DFT results

crystal  symmetry  method  G [GPa]  tensile modulus [GPa]  Poisson ratio (ν)  theoretical density [g/cm^3]  bulk modulus under hydrostatic loading [GPa]  Ranganathan–Ostoja-Starzewski anisotropy index
Sc3Zr4Al  Immm  r²SCAN  41.5  106  0.28  4.78  78.9  1.1